[PET-OMat-S (machine-learned potential)] HfWTi₃C₅ (R3m, rhombohedral), (0001) biaxial strain, ε∥ = -1.5%, ε⊥ = 0: strain-induced change in total energy = 10.05 meV per atom, mean in-plane stress (negative in compression) = -10.25 GPa
[PBE+D3(BJ)] CuSnO₂ (P4mm, tetragonal): enthalpy of formation = -0.79 eV per atom